Simulation summary

crystal	space group	functional	remark	formation energy [eV/atom]
Gd3GaC	Pm-3m	PET-OMat-S (machine-learned potential)	-	-0.44
ordered Ni2Ga2Si0.5Ge0.5	C2/m	GGA-PBEsol	-	-0.41
TiMoNiAl	F-43m	SCAN	-	-0.29
ordered Cd0.4Mg0.6S0.6Se0.4	Imm2	r²SCAN	-	-1.27
Pt4Ni6LiAu	I4/mmm	r²SCAN	doubtful	-0.10
Ta2Te	P4/nmm	r2SCAN+D3(BJ)	-	-0.25
ordered AgGaSe1.5Te0.5	C2	LAK	doubtful: it includes the strain energy of another functional's geometry	-0.52
VTi3Si2Ge2	Pmmm	GGA-PBEsol	-	-0.48